Simulation summary

Task: estimate the DFT (PBEsol) result for the Ga2Sn2Bi (1 0 0) surface (P4/mbm) (8.5 Å film).
Answer: workfunction 4.27 eV

Q: What does r2SCAN+SOC give for the Pd7CuP2 (1 0 0) surface (I4/mmm) (3.9 Å film) (remark: doubtful)?
A: The mean density of states in a window of roughly ±0.2 eV centred on E_F is 0.325 states/eV per atom.

Task: estimate the r2SCAN meta-GGA result for cadmium pyroniobate (Cd2Nb2O7) (C2/m).
Answer: median photon energy of the optical transitions 7.848 eV

Q: What does HSE06 hybrid DFT give for the RuSb (0 1 0) surface (Pnma) (7.6 Å film)?
A: The mean density of states in a window of roughly ±0.4 eV centred on E_F is 0.653 states/eV per atom.

Q: What does HISS give for the (001) surface of EuHfS3 (Pnma) (12.9 Å film) (remark: doubtful: this k-mesh is coarse for a metal)?
A: The ionisation energy is 5.85 eV.

Task: estimate the HSE06 hybrid DFT result for Pb7GaSn (P312).
Answer: calculated band gap 0.00 eV

Q: What does BEEF-vdW give for the Zr3NiCu2Al3 (10-10) surface (P-62m) (16.9 Å film)?
A: The calculated band gap is 0.00 eV.

Task: estimate the DFT (PBEsol) result for Mg3Sc4Cu (P4/mmm).
Answer: lowest optical phonon frequency at Γ (imaginary shown as negative) 70.08 cm-1

Q: What does MVS give for a Se-on-S substitution (SeS) in KCrS2O8 (P-3) (1 in 6)?
A: The net spin magnetisation per cell is 8.997 μB and the largest single-site spin moment (m_max) is 2.863 μB.

Task: estimate the PET-OMAD-S (machine-learned potential) result for LaIr2PdAl4 (R-3m).
Answer: bulk modulus B_0 116 GPa

Q: What does HSE06 hybrid DFT give for Ca2AuO2Cl (R-3m)?
A: The volume is 19.1 Å³/atom.

Q: What does WC give for neutral Pd on the Al site (PdAl) in ordered PdIn0.75Al0.25 (P4/mmm) (32-atom cell)?
A: The mean density of states in a window of roughly ±0.4 eV centred on E_F is 0.374 states/eV per atom.

Task: estimate the r2SCAN meta-GGA result for a neutral B vacancy (VB) (4-fold site) in CeNiB4 (I4/mmm) (24-atom cell).
Answer: mean density of states in a window of roughly ±0.4 eV centred on E_F 0.929 states/eV per atom

Q: What does PET-OMat-S (machine-learned potential) give for the (010) surface of Ag2CuAl2 (Imm2) (3.8 Å film)?
A: The surface formation energy is 1.08 J/m^2.

Q: What does r2SCAN meta-GGA give for BaAgGa3 (I4mm)?
A: The formation energy from the elements is -0.40 eV/atom.

Task: estimate the r2SCAN+D3(BJ) result for V2Se (P4/nmm).
Answer: mean density of states in a window of roughly ±0.4 eV centred on E_F 0.740 states/eV per atom

Task: estimate the r2SCAN meta-GGA result for a neutral N vacancy (VN) (site 2 of 2) in Al4N3P (Cmc2_1) (48-atom cell).
Answer: net spin magnetisation per cell 1 μB and largest single-site spin moment (m_max) 0.054 μB

Task: estimate the EAM (force field) result for the Ni8Cu3 (1 0 0) surface (C2/m) (7.5 Å film).
Answer: surface formation energy 3.24 J/m^2

Task: estimate the DFT (PBEsol) result for the (11-20) surface of BaSr2Ca4 (P3m1) (8.0 Å film).
Answer: workfunction 2.57 eV

Q: What does r2SCAN+D3(BJ) give for VSe2H (R3m)?
A: The unit-cell edge length a is 3.238 Å, the unit cell dimension c is 19.70 Å, the density is 5.847 g/cm³, the average nearest-neighbor distance is 2.189 Å and the average interlayer distance d is 6.565 Å.

Q: What does HSE06 hybrid DFT give for the LaYGe3 (0 0 1) surface (Cmcm) (8.0 Å film)?
A: The calculated band gap is 0.00 eV.

Task: estimate the rigid-ion Morse (force field) result for the (0 1 0) facet of strontium zirconate (SrZrO3) (C2/c) (10.0 Å film).
Answer: surface formation energy 1.41 J/m^2

Q: What does r2SCAN meta-GGA give for neutral Al on the Cu site (AlCu) (site 1 of 2) in MgCu6Al (P-6m2) (24-atom cell) (remark: doubtful)?
A: The mean density of states in a window of roughly ±0.4 eV centred on E_F is 0.310 states/eV per atom.

Task: estimate the rev-vdW-DF2 result for the (100) surface of BaPt2Al2 (P4/nmm) (4.4 Å film) (remark: doubtful: it includes the strain energy of another functional's geometry).
Answer: surface formation energy 0.96 J/m^2